We ran r²SCAN+rVV10 on cubic Fe1 K4 Te3 in P2_13, #198 and found that its largest atomic moment is 3.28 μB, its magnetisation is 0.00 T and its lead of parallel spins over the best other order is -2 meV per magnetic atom. We ran r²SCAN+rVV10 on rhombohedral Bi3 In1 Mn1 Sc1 in R3m, #160 and found that its largest atomic moment is 4.28 μB, its magnetisation is 0.28 T, its size of the spin polarisation at Fermi level is 58 % and its lead of parallel spins over the best other order is 11 meV per magnetic atom. When tetragonal F2 Mn3 O4 in P4_2/mnm, #136 is calculated with r²SCAN+U, the largest atomic moment is 3.48 μB, the magnetisation is 1.36 T, the size of the spin polarisation at Fermi level is 100 % and the lead of parallel spins over the best other order is 50.4 meV per magnetic atom. When AlNbO3 in P-1 is calculated with r2SCAN meta-GGA, the largest atomic moment is 0.26 μB, the magnetisation is 0.00 T and the lead of parallel spins over the best other order is -40 meV per magnetic atom. We ran r²SCAN+rVV10 on monoclinic Ir1 O5 Ru1 in P2_1/c, #14 and found that its largest atomic moment is 0.84 μB, its magnetisation is 0.00 T, its size of the spin polarisation at Fermi level is 0.00 % and its lead of parallel spins over the best other order is -75 meV per magnetic atom. When ScCr3Te6 in P-31c is calculated with r²SCAN+rVV10, the largest atomic moment is 3.24 μB, the magnetisation is 0.40 T, the size of the spin polarisation at Fermi level is 72 % and the lead of parallel spins over the best other order is 18 meV per magnetic atom. We ran r2SCAN meta-GGA on monoclinic O6 Ru1 Si2 in P2_1, #4 and found that its largest atomic moment is 1.05 μB, its magnetisation is 0.00 T and its lead of parallel spins over the best other order is -54.3 meV per magnetic atom. We ran r2SCAN meta-GGA on tetragonal Fe2 Pt1 in I4_1/amd, #141 and found that its largest atomic moment is 3.14 μB, its magnetisation is 1.85 T, its size of the spin polarisation at Fermi level is 60 % and its lead of parallel spins over the best other order is 78 meV per magnetic atom. We ran r²SCAN+rVV10 on monoclinic In1 Te3 V1 in P2_1/m, #11 (remark: the magnetic order is undecided) and found that its largest atomic moment is 2.51 μB, its magnetisation is 0.17 T, its size of the spin polarisation at Fermi level is 79 % and its lead of parallel spins over the best other order is 2 meV per magnetic atom. When Y4Ge in I41/amd is calculated with r2SCAN meta-GGA, the largest atomic moment is 0.16 μB, the magnetisation is 0.00 T, the size of the spin polarisation at Fermi level is 0.00 % and the lead of parallel spins over the best other order is -5 meV per magnetic atom. We ran r2SCAN meta-GGA on La4Mn8GeSi3C4 in Pmm2 and found that its largest atomic moment is 2.93 μB, its magnetisation is 0.00 T, its size of the spin polarisation at Fermi level is 6 % and its lead of parallel spins over the best other order is -140.7 meV per magnetic atom. When orthorhombic Lu2 Mo1 O5 in Cmcm, #63 is calculated with r2SCAN meta-GGA, the largest atomic moment is 0.59 μB, the magnetisation is 0.00 T and the size of the spin polarisation at Fermi level is 0.00 %.